{"compound": "Eu4As2O", "space_group": "I4/mmm", "method": "r²SCAN+rVV10", "compression modulus [GPa]": 59}